Crystal	Case	Theory	Remark	Result
3C-carborundum	Gd atom occupying a Si lattice site (Gd$_\text{Si}$), charge state -1, free-carrier scattering neglected, defect concentration 1 × 10²⁰ cm⁻³	PBEsol (partly with r²SCAN force constants) + T-matrix and Boltzmann transport	the same calculation in r2SCAN missed its lab check on dopants that give free carriers; the defect's scattering is probably a little low; from a small supercell, whose images affect the defect strongly	reduction of the lattice thermal conductivity at 300 K 67 %; added thermal resistivity at 300 K 4.3 m K/kW
Si(100)-(2×1), with one H on each dimer atom versus amorphous SiO2 with 4.1 OH per nm²	initial uptake of (tert-butyl)phosphine with no inhibitor, precursor at 10 Pa	transition-state theory on r²SCAN+rVV10 (no better than guessing on published processes)	this method missed its lab check on sticking probabilities; first steps on ideal surfaces, not a film's selectivity; one patch of a glass that a learned potential made; the limits are for a further step that takes 1 s or no time; the slab has a lower form; this approach missed its lab check on selectivity; uptake on SiO2 may be too low	lower limit of log10 of the uptake rate on H-terminated Si over that on SiO2 (400 °C) 4.6; lower limit of log10 of the uptake rate on H-terminated Si over that on SiO2 (500 °C) 2.6; lower limit of log10 of the uptake rate on H-terminated Si over that on SiO2 (600 °C) 2.5; upper limit of log10 of the uptake rate on H-terminated Si over that on SiO2 (400 °C) 9.9; upper limit of log10 of the uptake rate on H-terminated Si over that on SiO2 (500 °C) 8.8; upper limit of log10 of the uptake rate on H-terminated Si over that on SiO2 (600 °C) 7.9